scalar-relativistic PBE0 predicts that an isolated system of one neutral argon atom and one neutral gallium atom (lowest electronic state found, head-on collision, by centre-of-mass energy) (remark: not checked against measurements) has a minimum interatomic separation R_min in a collision at 1000 eV of 0.513 Å and a minimum interatomic separation R_min in a collision at 3000 eV of 0.3407 Å. scalar-relativistic Hartree-Fock gives an isolated pair of neutral He and Te atoms (lowest electronic state found, head-on collision, by centre-of-mass energy) (remark: not checked against measurements) a minimum interatomic separation R_min in a collision at 1000 eV of 0.2876 Å and a minimum interatomic separation R_min in a collision at 3000 eV of 0.1642 Å.